Simulation summary

1. rhombohedral AuInO2 (R-3m): r²SCAN E_form -1.2 eV per atom
2. rhombohedral CaHf2ZrN4 (R-3m): r²SCAN E_form -1.9 eV per atom
3. Li4Hg2Al2SiS9 (C2): r²SCAN E_form -1.1 eV per atom
4. orthorhombic Hf3CuO (Cmcm): r²SCAN E_form -1.2 eV per atom
5. tetragonal HgZn15Ga2Al2S16Cl12 (P-4): r2SCAN+rVV10 E_form -1.1 eV per atom
6. LiNi8Ga3O16 (Pm): r²SCAN E_form -1.4 eV per atom
7. Mg4Rh7Ge6 (Im-3m): GGA-PBEsol E_form -0.6 eV per atom
8. In19As14Te7 (P31m): r2SCAN+rVV10 E_form -0.4 eV per atom
9. orthorhombic V3(PO4)2 (Pca2_1): r2SCAN+U E_form -2.4 eV per atom
10. hexagonal Zr2Sn (P6_3/mmc): r²SCAN E_form -0.5 eV per atom
11. Ba2CaMoO6 (I4/m): r2SCAN+rVV10 E_form -3.0 eV per atom
12. triclinic BeF2 (P-1): r2SCAN+rVV10 E_form -3.5 eV per atom [experiment: BeF2 (quartz type, P3121): formation enthalpy -1026.8 kJ/mol (298 K)]